{"compound": "thermal ALD of Rh on Rh(111) using RhH(PF3)4 and (CH3)3CNH2", "system": "doses: 10 Pa for 2 s then 100 Pa for 10 s, with 5 s purges", "method": "a mean-field microkinetic model on r2SCAN+rVV10//rev-vdW-DF2 (worse than guessing on published processes)", "remark": "this model missed its lab check; the slab's lower magnetic state isn't used; no growth of Rh, with solid C favoured; that may be false, as this functional puts deposition too far uphill; the precursor alone deposits more if its residues can form a compound", "net Rh growth per cycle (200 °C) [atoms/nm²]": 0.00}